Computed values

| crystal | symmetry | system | functional | remark | result |
|---|---|---|---|---|---|
| Ti3ZnAl2 | P4/mmm | (110) surface, 7.9 Å film | DFT-HSE06 | doubtful: it includes the strain energy of another functional's geometry | surface energy σ 1.87 J/m^2 |
| Sc4MgCaO8 | R3m | substitutional titanium impurity at the scandium site (4-fold site), substitution level 1/16 | PBEsol+U | - | total spin magnetic moment of the cell 1 μB; max. atomic spin moment ms 0.809 μB |
| (110)-oriented In3PdSc4 surface | P4/mmm | 11.6 Å thick film | HSEsol | - | computed band gap Eg 0.00 eV |
| TlSn2Br5 | Fmmm | Sb substituting for Sn, 1 in 8 | DFT (LDA) | doubtful: it includes the strain energy of another functional's geometry | substitutional energy 1.88 eV |
| LaTi2Zn9 | C2/m | - | HISS | - | N(E) within ~0.4 eV of EF 0.293 states/eV per atom; spin polarisation near the Fermi level -4.22 %; max. atomic spin moment ms 1.469 μB |
| Rb2Mn3O4 | P-1 | Zn substituting for Mn (site 2 of 2), 1 in 12 | r2SCAN+rVV10 | not the ground state | substitutional energy 0.30 eV |
| In6As5Sb | P-4m2 | substitutional zinc impurity at the indium site (site 3 of 3), dopant: Zn, 8.33% | DFT-HSE06 | doubtful | total spin magnetic moment of the cell 0.000 μB; max. atomic spin moment ms 0.000 μB |
| ZnLi2SiSe2Te2 | C2 | - | PET-MAD-S 1.6+D3(BJ) (machine-learned potential) | - | bulk modulus B0 37 GPa |
| Ba3Mg4Au4 | Immm | - | HSEsol | - | N(E) within ~0.4 eV of EF 0.473 states/eV per atom |
| Pb3Sr | Pm-3m | - | DFT-PBEsol | - | bulk modulus B0 42 GPa |
| MnZr3Sc3Sb2 | P-62m | - | DFT-HSE06 | - | formation energy per atom -0.55 eV/atom |
| (110)-oriented Ti3Pb2O8 surface | C2/m | 10.6 Å thick film | LDA+U | - | E_vac − E_CBM 2.96 eV |
| Zn2MoHf2 | Cmmm | substitutional tungsten impurity at the molybdenum site, substitution level 1/7 | rev-vdW-DF2 | doubtful: it includes the strain energy of another functional's geometry | substitutional energy 0.42 eV |
| Al2NaKGe2 | P4mm | substitutional silicon impurity at the germanium site (site 2 of 2), dopant: Si, 12.5% | DFT-r2SCAN | - | a 4.201 Å; c lattice constant 8.037 Å; ⟨dNN⟩ (dopant site, 4-fold coordination) 2.555 Å; change in average atomic volume -0.537 % |
| CePdSb2 | P4/nmm | neutral Pd vacancy, 32-atom cell, from the pure elements | MACE-MPA-0 (machine-learned potential) | - | defect formation energy 1.09 eV |
| (110)-oriented BiAgSr2 surface | Fm-3m | 14.0 Å thick film | TM | - | work function 2.97 eV |
| PdPt2Fe3 | P2/m | - | PET-OMat-S (machine-learned potential) | - | frequency of the lowest Γ-point optical mode (negative values denote imaginary frequencies) 80.02 cm^-1 |
| AsP3 | P-1 | - | DFT-PBEsol | doubtful: it includes the strain energy of another functional's geometry | formation energy per atom 0.04 eV/atom |
| InGa4P4As | Cm | Zn substituting for Ga (site 3 of 4), 1 in 12 | DFT-r2SCAN | - | substitutional energy 0.94 eV |
| PtHfS3Se | Pm | - | rVV10 | - | frequency of the lowest Γ-point optical mode (negative values denote imaginary frequencies) 62.11 cm^-1 |
| Cs2NaTiBr6 | Fm-3m | (110) surface, 7.7 Å film | DFT-r2SCAN | doubtful: the reference from which the result counts may be unsound | surface energy σ 0.15 J/m^2 |
| (11-20)-oriented BaLiP surface | P63/mmc | 11.2 Å thick film | vdW-DF3-opt2 | - | ionization potential (IP) 3.26 eV |
| CoIr3 | Pmmm | neutral vacant iridium site (next to 2 Co and 10 Ir), in the iridium-rich limit, using a cell of 32 atoms | DFT-r2SCAN | - | defect formation energy 1.95 eV |
| (110)-oriented CuPt2Mo surface | P4/mmm | 7.8 Å thick film | DFT-r2SCAN | - | N(E) within ~0.2 eV of EF 0.867 states/eV per atom |
| Mo3TaTi4C6 | P1 | - | DFT-r2SCAN | - | volumetric mass density 7.478 g/cm^3; mean nearest-neighbour (NN) spacing 2.096 Å; a 5.276 Å; lattice constant b 6.144 Å; c lattice constant 6.145 Å; average nearest-neighbor distance around Ta (CN = 5) 2.174 Å |
| Sc3Ta2NbC6 | - | (010) film, about 14 Å thick ({11-20} on the underlying hexagonal axes), with Hf for the outermost Sc | BEEF-vdW | - | work function 4.19 eV |
| D03 TbMg3 | - | - | DFT-r2SCAN | - | max. atomic spin moment ms 5.780 μB |
| antiperovskite Sr3GeO | Pnma | substitutional chlorine impurity at the oxygen site, substitution level 1/8 | DFT-HSE06 | - | computed widest gap in the density of states around EF 1.042 eV; computed electronic gap between occupied and empty levels 0.000 eV |
| lacunar spinel AlV4S8 | F-43m | substitutional selenium impurity at the sulfur site (4-fold site), substitution level 1/16 | r2SCAN+D3(BJ) | - | N(E) within ~0.4 eV of EF 0.249 states/eV per atom; spin polarisation near the Fermi level -50.29 %; total spin magnetic moment of the cell 10 μB; max. atomic spin moment ms 1.312 μB |
| SnAg2Sb | P21/m | neutral vacant silver site (site 2 of 2), relative to the pure elements, supercell of 32 atoms | DFT-HSE06 | doubtful: it includes the strain energy of another functional's geometry | defect formation energy 0.28 eV |
| (100)-oriented Zn3Mg2S4Se surface | I-4m2 | 7.8 Å thick film | DFT-HSE06 | - | surface energy σ 0.48 J/m^2 |
| SnPd4Sc2Mg | R-3m | neutral scandium-on-palladium antisite defect (next to 3 Mg, 6 Pd, 4 Sc and 1 Sn), relative to the pure elements, supercell of 32 atoms | PET-OMat-S (machine-learned potential) | - | defect formation energy 1.47 eV |